Computed values

Q: What does Stillinger-Weber (force field) give for HgZnTe2 in P-4m2 (-3% uniaxial strain along [001])?
A: The strain energy Es is 3.287 meV/atom and the longitudinal stress in uniaxial tension (+) or compression (−) is -1.114 GPa.

Task: estimate the PBE+D3(BJ) result for InCuO (indium copper oxide) in C2/c (external pressure of 4 GPa).
Answer: cell volume per atom 16.8 Å³ per atom